Computed values

YTeCl in Pmmn, temperature: 600, bands: hse06, doping: 20 by Boltzmann transport at a constant relaxation time (r²SCAN's bands fitted to HSE06's, with spin-orbit coupling) -> S (p-type, 10²⁰ cm⁻³, 600 K, constant τ) 159 μV/K, conductivity effective mass at a hole concentration of 10²⁰ cm⁻³ and 600 K 0.50 m_e, p-type Nv*K* at 600 K and a carrier density of 10²⁰ cm⁻³ 1.7, peak thermoelectric power factor (PF) for holes at 600 K with a constant relaxation time of 10 fs 14.2 μW/(cm K²), best-axis power factor S²σ at optimal hole doping at 600 K for a relaxation time of 10 fs 29.8 μW/(cm K²), p-type power factor anisotropy at 600 K (best-axis peak over worst-axis value at the same doping) 826.5
rocksalt lithium hydride, temperature: 600, bands: hse06, doping: 20 by Boltzmann transport at a constant relaxation time (r²SCAN's bands fitted to HSE06's, with spin-orbit coupling) -> S (p-type, 10²⁰ cm⁻³, 600 K, constant τ) 319 μV/K, conductivity effective mass at a hole concentration of 10²⁰ cm⁻³ and 600 K 0.49 m_e, p-type Nv*K* at 600 K and a carrier density of 10²⁰ cm⁻³ 13.2, peak thermoelectric power factor (PF) for holes at 600 K with a constant relaxation time of 10 fs 110.0 μW/(cm K²), best-axis power factor S²σ at optimal hole doping at 600 K for a relaxation time of 10 fs 110.0 μW/(cm K²), p-type power factor anisotropy at 600 K (best-axis peak over worst-axis value at the same doping) 1.0
PbTe in P63/mmc, temperature: 600, bands: hse06, doping: 20 by Boltzmann transport at a constant relaxation time (r²SCAN's bands fitted to HSE06's, with spin-orbit coupling) -> S (p-type, 10²⁰ cm⁻³, 600 K, constant τ) 195 μV/K, conductivity effective mass at a hole concentration of 10²⁰ cm⁻³ and 600 K 0.48 m_e, p-type Nv*K* at 600 K and a carrier density of 10²⁰ cm⁻³ 3.7, peak thermoelectric power factor (PF) for holes at 600 K with a constant relaxation time of 10 fs 30.7 μW/(cm K²), best-axis power factor S²σ at optimal hole doping at 600 K for a relaxation time of 10 fs 43.6 μW/(cm K²), p-type power factor anisotropy at 600 K (best-axis peak over worst-axis value at the same doping) 1.8
Cs2CaH4 in I4/mmm, tetragonal, temperature: 600, bands: hse06, doping: 20 by Boltzmann transport at a constant relaxation time (r²SCAN's bands fitted to HSE06's, with spin-orbit coupling) -> S (p-type, 10²⁰ cm⁻³, 600 K, constant τ) 309 μV/K, conductivity effective mass at a hole concentration of 10²⁰ cm⁻³ and 600 K 1.52 m_e, p-type Nv*K* at 600 K and a carrier density of 10²⁰ cm⁻³ 2.2, peak thermoelectric power factor (PF) for holes at 600 K with a constant relaxation time of 10 fs 26.9 μW/(cm K²), best-axis power factor S²σ at optimal hole doping at 600 K for a relaxation time of 10 fs 38.1 μW/(cm K²), p-type power factor anisotropy at 600 K (best-axis peak over worst-axis value at the same doping) 8.5
β-bismuth monoiodide in C2/m, monoclinic, temperature: 600, bands: hse06, doping: 20 by Boltzmann transport at a constant relaxation time (r²SCAN's bands fitted to HSE06's, without spin-orbit coupling) -> S (p-type, 10²⁰ cm⁻³, 600 K, constant τ) 203 μV/K, conductivity effective mass at a hole concentration of 10²⁰ cm⁻³ and 600 K 0.94 m_e, p-type Nv*K* at 600 K and a carrier density of 10²⁰ cm⁻³ 1.2, peak thermoelectric power factor (PF) for holes at 600 K with a constant relaxation time of 10 fs 13.2 μW/(cm K²), best-axis power factor S²σ at optimal hole doping at 600 K for a relaxation time of 10 fs 23.9 μW/(cm K²), p-type power factor anisotropy at 600 K (best-axis peak over worst-axis value at the same doping) 5.2